crystal	symmetry	functional	remark	energy of mixing from CaWO4 and CaSeO4 in the I41/a structure [meV/atom]
Ca2WSeO8	I-4	DFT-HSE06	doubtful: it includes the strain energy of another functional's geometry	-0.960